Calculations on Ba4SbTe2I [I4/mmm, #139] with PBE0+SOC yield a calculated bandgap energy of 1.68 eV. Calculations on Na2AgBi [Cmcm] with SevenNet-0 (machine-learned potential) yield an isotropic shear modulus μ (Hill approximation) of 9.46 GPa, a modulus of elasticity (Hill average) of 24.68 GPa, a νH of 0.304, a longitudinal acoustic velocity (polycrystalline average) of 2.509 km/s, a transverse wave speed cT in a polycrystalline solid of 1.331 km/s and a Debye temperature from elastic wave velocities of 145.5 K. With LDA, we obtain for SnGe [R-3m, #166] (under an applied pressure of 2 GPa) a calculated bandgap energy of 0.00 eV. With GGA-PBEsol, we obtain for TiTaWCu [F-43m, #216] a density of states within about 0.2 eV of the Fermi energy of 0.899 states/eV per atom, an average Fermi velocity of 3.364 10⁵ m/s, an isotropic shear modulus μ (Hill approximation) of 65.59 GPa, a modulus of elasticity (Hill average) of 177.4 GPa, an elastic stiffness constant C11 of 256.5 GPa and an elastic stiffness constant C12 of 172.4 GPa. Calculations on KNaTeBr2Cl4 [C2, #5] with LDA yield an effective mass of electrons of 1.06 m₀. Calculations on SrCaPd2Au8 [Imm2, #44] with LDA (remark: doubtful: it includes the strain energy of another functional's geometry) yield a mixing energy relative to SrPdAu4 and CaPdAu4 in the P-6m2 structure of -1.069 meV atom⁻¹. Calculations on Na2In3Cl5 [C2/m, #12] with r2SCANh+SOC yield a calculated bandgap energy of 2.49 eV. Calculations on NbGa [Cmcm] (-1% biaxial strain in the (010) plane) with HSE yield a calculated bandgap energy of 0.00 eV.